First-principles data

ScZrZn2 (Fm-3m), neutral antisite zirconium on the scandium sublattice, 32 atoms/cell; TM; DOS within ~0.4 eV of EF 0.793 states/eV per atom